First-principles data

scalar-relativistic PBE0 run on Lu + Ir system (two neutral atoms in free space), lowest state found, referenced to the free atoms (remark: not checked against measurements; lacks spin-orbit coupling, which matters here) finished: interaction energy (1.8 Å apart) = -1.136 eV, interaction energy (2 Å apart) = -4.085 eV
r²SCAN ΔSCF on r²SCAN+rVV10 geometries run on 4H-SiC(0001), with one OH on each top Si atom, Hf atom (bonded to 4 F, and to 3 O of the surface) of intact adsorbed HfF4, coverage 1.02 per nm² (remark: not checked against measurements; an idealized termination; less sure for a transition metal in a compound) finished: core-level Hf 4f7/2 binding-energy shift (relative to Hf bonded to 4 F in gaseous HfF4) = -3.19 eV, initial-state part of the Hf 4f7/2 shift (relative to Hf bonded to 4 F in gaseous HfF4) = -1.42 eV, final-state (screening) part of the Hf 4f7/2 shift (relative to Hf bonded to 4 F in gaseous HfF4) = -1.77 eV
DD-RSH-CAM run on BN (F-43m), interstitial Cl finished: distance from the Cl atom to its nearest neighbour, B (charge +1) = 1.60 Å, distance from the Cl atom to its nearest neighbour, B (charge 0) = 1.58 Å, distance from the Cl atom to its nearest neighbour, B (charge -1) = 1.63 Å
RPBE on rescaled rev-vdW-DF2 geometries run on Sb in place of one Ta atom 0.8 Å below the Si-terminated TaSi2(10-12) surface, Sb relaxes off the site (remark: the same calculation in rev-vdW-DF2 missed its lab check on pure metals; metastable, as the impurity lies lower away from the site; reference state: metastable, as a structure with a displaced host atom lies lower) finished: segregation energy (from the like site 4.2 Å deep, negative if this site is favored) = -3.38 eV
GGA-PBEsol run on Σ73 (1 1 12)[1-10] symmetric tilt grain boundary in bcc Ta (remark: not checked against measurements) finished: work of separation = 4.80 J/m²
r²SCAN run on ferroelectric orthorhombic hafnia, migration of the Ru interstitial, path: the lowest for long-range travel along one line, charge +1 (remark: a rival form or path lies close; the supercell may bias an open shell's anisotropy; a loosely converged saddle; not checked against measurements) finished: lowest principal value of the saddle's elastic dipole less the ground state's orientation average (positive if it expands the crystal) = -9.2 eV, middle principal value of the saddle's elastic dipole less the ground state's orientation average (positive if it expands the crystal) = 0.5 eV, highest principal value of the saddle's elastic dipole less the ground state's orientation average (positive if it expands the crystal) = 14.8 eV
r²SCAN run on titanium aluminide (TiAl) (P4/mmm), interstitial O atom, in 1 bar H2O + 1 bar H2, provided no compound precipitates (remark: not checked against measurements; run without spin, though r2SCAN would give the crystal moments; beyond the dilute limit, so only a formal value) finished: log10 of the solubility in O atoms per host atom (100 °C) = 16.2, log10 of the solubility in O atoms per host atom (400 °C) = 8.0, log10 of the solubility in O atoms per host atom (800 °C) = 4.4
r²SCAN on r²SCAN+rVV10 geometries run on bare Ru(0001) slab, C atom (in CH3Al; bonded to 3 H and Al) of reacted AlMe2Cl (split into CH3Al (on Ru), CH3 (on Ru) and Cl (on Ru)), adsorbed at an areal density of 0.99/nm² (remark: other products may be lower) finished: Bader charge of C (ground state) = -0.76 e, Bader charge of C (with the core hole, counting its charge) = -1.37 e, adsorbate's gain of Bader electrons with the core hole (which overstates the charge transfer) = 0.81
RPBE//r²SCAN+rVV10 run on H/Si(001)-(2×1), reaction Si3H8(g) + H* → Si2H5* + SiH4(g) (exchange with a surface group; the molecule's Si atom gives one of its own H atoms to the leaving group, and takes the surface's) at a surface Ge atom next to Si, 2.36 nm² supercell (remark: not checked against measurements) finished: activation barrier (from the adsorbed state) = 1.58 eV, transition-state energy (relative to the separated reactants) = 2.04 eV, reverse barrier (from the adsorbed products) = 1.89 eV, overall barrier (largest rise from any state to a later one, desorption included) = 2.04 eV
ωB97M-V//r²SCAN+rVV10 run on Zr(NEt2)4 adsorbed on α-cristobalite SiO2(101) with 4.9 single silanols per nm², coverage 0.61 per nm², reacted: ZrC16H42N4 (with H2 from the surface, on O) (remark: the same calculation in r2SCAN+rVV10 missed its lab check; other products may be lower) finished: reactive adsorption energy from the gas (negative if exothermic) = -2.66 eV
detailed balance with unit sticking on rev-vdW-DF2 run on cyclo[CH2CH2CH2CH2CHCH] adsorbed on Si-terminated Mo3Si(110) (remark: this method missed its lab check on binding energies) finished: log10 of the desorption rate constant in s⁻¹ (200 °C) = 10.2, log10 of the desorption rate constant in s⁻¹ (300 °C) = 11.2, log10 of the desorption rate constant in s⁻¹ (400 °C) = 11.9
ωB97M-V//ωB97X-D3(BJ) run on gas-phase abstraction reaction of H atoms with Ta(CH3)3Cl2 to give Ta(CH3)3Cl and HCl (remark: this method missed its lab check on transition metals' reaction enthalpies; strong spin-orbit coupling is left out) finished: reaction enthalpy at 298 K = -13.5 kJ/mol, Gibbs energy of reaction at 100 °C and 1 bar = -39.8 kJ/mol, Gibbs energy of reaction at 200 °C and 1 bar = -47.3 kJ/mol, Gibbs energy of reaction at 300 °C and 1 bar = -54.7 kJ/mol, Gibbs energy of reaction at 400 °C and 1 bar = -62.0 kJ/mol
DD-r²SCAN run on β-silicon nitride, Si vacancy adjacent to a N vacancy, on N bonded to 3 Si at 1.74 Å on average, magnetization 1 μB per cell at charge 0 and 0 μB per cell at charge -1, not the lowest-energy form at charge 0 (remark: from an extrapolated curve; such barriers missed their lab check, and real ones can be far lower) finished: classical capture barrier from the configuration-coordinate curves (hole capture at charge -1) = 0.28 eV
r²SCAN run on wurtzite ZnO (P63mc), Li migration by the interstitial mechanism, path: the lowest for long-range travel along one line, charge +1 (remark: a rival form or path lies close; not checked against measurements) finished: migration volume (positive if pressure raises the barrier) = 1.1 Å³, slope of the migration barrier with tensile biaxial strain in the (001) plane = -50 meV/%, slope of the migration barrier with tensile strain under uniaxial stress along [100] = -13 meV/%
GGA-PBEsol run on Si (Fd-3m), ordered alloy with O on 1 of 16 Si sites, neutral Si15O cell of symmetry Imm2, in shear on (111) along [11-2], other stresses relaxed (remark: not checked against measurements; the cell distorts with no load, and only one orientation of that was followed; earlier instabilities weren't tested) finished: ideal shear strength (first peak of the true stress) = 5.44 GPa, engineering shear strain at the peak stress = 24.5 %, change in the ideal shear strength from the pure host's = -18.8 %
r²SCAN run on amorphous InGaZnO4, O atom (bonded to 2 Ga; to 1 In and 2 Ga without the defect; 2.68 Å from the defect) at an O vacancy holding one H (charge -1; as H on metal; the missing O was bonded to 2 In, 1 Ga and 1 Zn; nearest metals Zn at 1.6 Å, Ga at 2.2 Å, In at 2.4 Å, Ga at 3.1 Å and In at 3.3 Å) (remark: not checked against measurements; a learned potential made the glass; metals trap two of the electrons, and in HSE06 such forms are almost never as stable as charge +1; without the cell's charged background, about 0.2 eV higher per unit of positive charge; with the core hole its sign may differ) finished: initial-state O 1s binding-energy shift (relative to its element's mean in the defect-free film) = -1.01 eV, initial-state O 1s binding-energy shift (relative to the same atom without the defect) = -0.46 eV
HSE run on adatom of Se on the Se face on free-standing monolayer WSSe (Janus 2H) (remark: not checked against measurements) finished: binding energy of the free neutral atom to the sheet (positive if bound) = 0.91 eV
rev-vdW-DF2 run on hydroxyl-terminated α-Al2O3(0001) (15.3 μ-OH/nm²), band of the Al-O stretch of OH bonded to two Al and Hf (mixed with the motion of the slab's own bonds; skeletal bend at Al bonded to six O; one mode per cell) at the reacting site before the step O-HfCl3* + H2O → O-HfCl2(OH)* + HCl (earlier: HfCl4 binds at O-H and loses Cl as HCl), 1.4 nm² surface cell (remark: not checked against measurements; less sure, as it couples to atoms that were held) finished: infrared intensity (per cell, field normal to the surface) = 10 km/mol
ωB97M-V//ωB97X-D3(BJ) run on the gas-phase dissociative ionization e⁻ + RhCl(PF3) → Rh(PF3) + Cl⁺ + 2 e⁻ (remark: not checked against measurements; a ground state's spin is unsure) finished: thermochemical threshold energy at 0 K = 16.09 eV
HSE run on one N atom replacing one O atom in a-Ga2O3, O site, originally CN = 3 with r(O–Ga) = 1.81, 1.89, 1.90 Å (remark: a learned potential made the glass; not checked against measurements, and a related check on crystals missed; one site in one model) finished: transition level above valence band (+1/-1) = 2.30 eV
harmonic transition-state theory on r²SCAN+rVV10//rev-vdW-DF2 run on the reaction MoH2* + H* → MoH* + H2* on Si-terminated hexagonal MoSi2(10-11) (remark: the same calculation in rev-vdW-DF2 missed its lab check on barriers; the saddle is only one stage's, and another may be higher; DFT didn't follow the whole path) finished: log10 of the backward rate constant in s⁻¹ (300 °C, per site at unit coverages) = 10.7
harmonic transition-state theory on optB88-vdW//rev-vdW-DF2 run on scission of surface-bound CH3C(CH)NC(CH3)(O)O into surface-bound CH3C(CH)N and CH3C(O)O on Cu(111) (remark: the same calculation in rev-vdW-DF2 missed its lab check on barriers) finished: log10 of the forward rate constant in s⁻¹ (200 °C) = 9.9, log10 of the forward rate constant in s⁻¹ (300 °C) = 10.5, log10 of the forward rate constant in s⁻¹ (400 °C) = 10.9, log10 of the backward rate constant in s⁻¹ (300 °C, per site at unit coverages) = 1.8
r²SCAN run on Ni at the Σ5 (310)[001] symmetric tilt grain boundary in fcc Ag, one solute atom per 1.07 nm² (remark: not checked against measurements) finished: free-surface segregation energy from a substitutional site in bulk Ag (negative if bound) (solute at its most stable site on either fracture surface) = -0.05 eV
rev-vdW-DF2 with HSE06 band edges run on fluorite cerium dioxide, As substituting for Ce, atoms exchanged with reservoirs of the pure elements (remark: not checked against measurements) finished: formation energy with Fermi level in mid gap = 8.09 eV, most stable charge with Fermi level in mid gap = 1 e
transition-state theory on r²SCAN+rVV10 run on hydroxylated m-ZrO2(-111) with 4.5 bridging OH/nm², reaction Hf(NO3)4 → Hf(NO3)3* + NO3*, supercell area 1.33 nm², p_gas = 10 Pa (remark: this method missed its lab check on sticking probabilities; a higher saddle may lie on the way) finished: log10 of the reverse rate constant in s⁻¹ (250 °C) = 7.7
r²SCAN+rVV10//rev-vdW-DF2 run on loss of one F atom from adsorbed SiF2I to the Co/Si-terminated CoSi(100) surface, leaving SiFI* and F* (remark: not checked against measurements; the slab's lower magnetic state isn't used) finished: reaction energy (each species adsorbed separately) = 0.43 eV
r²SCAN+rVV10 run on Ti-doped polar orthorhombic HfO2 (Pca2₁) with Ti on 25% of cation sites, zero stress, single Hf24Ti8O64 SQS, homogeneous polarization switching via the tetragonal phase (remark: the tetragonal structure is no minimum here, so the path may pass by others) finished: volume per cation site (at the transition state) = 32.64 Å³, theoretical band gap (at the transition state) = 3.3 eV
RPBE run on rock-salt ZrN (Fm-3m), Ir on Zr's site (remark: not checked against measurements) finished: relaxation volume = -2.4 Å³, slope of the formation energy with tensile biaxial strain in the (001) plane = 56 meV/%, slope of the formation energy with tensile strain under uniaxial stress along [100] = 23 meV/%
r²SCAN run on In-Ga-Zn oxide (amorphous, 3:1:2 metal atomic ratio), Ga atom (bonded to 4 O at 1.81 to 1.93 Å), defect-free quenched configuration #3 (remark: such values missed their lab check; a learned potential made the glass; the sign means little, as η is near 1) finished: quadrupole coupling C_Q of ⁷¹Ga = -14.3 MHz, field-gradient asymmetry η = 0.94
r²SCAN run on amorphous In-Ga-Zn oxide (In:Ga:Zn = 1:3:2), Ga atom (neighbours O at 1.81, 1.82 and 1.84 Å; H at 1.72 Å; nearest metal Zn at 2.94 Å; 1.72 Å from the defect) at an O vacancy holding one H (charge +1; as H on metal; the missing O was bonded to 1 In and 2 Ga; nearest metals Ga at 1.9 Å, Ga at 1.9 Å, In at 2.7 Å, Zn at 3.4 Å and In at 3.5 Å) (remark: such values missed their lab check; a learned potential made the glass) finished: quadrupole coupling C_Q of ⁷¹Ga = 26.6 MHz, field-gradient asymmetry η = 0.68
r²SCAN ΔSCF on r²SCAN+rVV10 geometries run on bare Mo(110) slab, Ru atom (bonded to 7 C, and to 3 Mo of the surface) of intact adsorbed (benzene)(1,3-cyclohexadiene)ruthenium, adsorbed at an areal density of 0.89/nm² (remark: not checked against measurements; partly dissociated, with a bond stretched by over 18%; less sure for a transition metal in a compound) finished: core-level Ru 3d5/2 binding-energy shift (relative to Ru bonded to 10 C in gaseous Ru(C6H6)(chd), after adding the adsorbate-free surface's work function) = -0.39 eV, initial-state part of the Ru 3d5/2 shift (relative to Ru bonded to 10 C in gaseous Ru(C6H6)(chd), after adding the adsorbate-free surface's work function) = 1.99 eV, final-state (screening) part of the Ru 3d5/2 shift (relative to Ru bonded to 10 C in gaseous Ru(C6H6)(chd), after adding the adsorbate-free surface's work function) = -2.38 eV
a collision-limit estimate on ωB97M(2)//PBE0-D3(BJ) run on gas-phase reaction SnHCl3 → SnCl3 + H (remark: not checked against measurements) finished: log10 of an upper bound on the high-pressure rate constant in s⁻¹ (200 °C) = -15.9, log10 of an upper bound on the high-pressure rate constant in s⁻¹ (300 °C) = -10.2, log10 of an upper bound on the high-pressure rate constant in s⁻¹ (400 °C) = -6.2